Task: estimate the HSE06 ΔSCF on r²SCAN+rVV10 geometries result for a surface Al atom (bonded to 5 O and F; 3.2 Å below the surface's top heavy atom; one of 14 alike) of fluorinated α-Al2O3(0001), with 5.1 terminal F and 5.1 bridging F per nm² (remark: its lab check passed, but had no case like this).
Answer: binding energy offset of the aluminum 2p3/2 photoemission peak from the substrate's own peak -0.14 eV

Task: estimate the vdW-DF2 result for atomic O adsorbed on bare Ru(0001) (coverage 0.99 per nm²).
Answer: shortest O-Ru bond length between adsorbate and surface 2.04 Å